TaAg3Al2 [P6_3/mmc] by EAM (force field) (remark: doubtful: it relaxed to a cell whose proportions differ from the given one's by over 8%) => B_0 91 GPa
YMn2SnSi [I4mm], +1% uniaxial strain along [110] by r2SCAN => magnetic moment per atom 0.00 μ_B/atom
C2N4O4Se3 [C2/c] by r²SCAN+D3(BJ)-ATM => m_h* (harmonic average over directions) 3.735 m0
BeZnSe2 [Pm] by MACE-MPA-0 (machine-learned potential) => mean atomic volume 20.5 Å³ per atom
BaSrRhH5 [Imm2] by vdW-DF-cx (remark: doubtful) => m_h* (harmonic average over directions) 1.681 m0
NaAg3HfTe4 [P-43m], +2.4% strain along [001], no Poisson relaxation by GLLB-SC => m_h* (harmonic average over directions) 0.555 m0
Fe2S3N [Cc] by PBEsol => magnetic moment per atom 0.08 μ_B/atom
Cu2MnHfS4 [I-42m] by r2SCAN => magnetic moment per atom 0.00 μ_B/atom